First-principles data

| Crystal | Space group | Method | Result |
|---|---|---|---|
| Ga$_4$Al$_2$N$_4$SbP | Cm | PBEsol+D3 | computed band gap 0.00 eV |
| rock-salt titanium carbide | Fm-3m | r2SCAN+SOC | density of states within about 0.2 eV of the Fermi level 0.127 states/eV per atom |